reduced-density amorphous InGaZnO4 (ρ = 4.75 g cm⁻³), O atom (bonded to 1 In, 1 Ga and 1 Zn; 3.69 Å from the defect) at an O vacancy (charge +2; the missing O was bonded to 3 In; nearest metals In at 2.4 Å, In at 2.6 Å, In at 2.9 Å, Zn at 3.1 Å and In at 4.0 Å) | HSE06 on r²SCAN geometries (remark: such values missed their lab check; a learned potential made the glass) | nuclear quadrupole coupling constant C_Q of ¹⁷O 5.33 MHz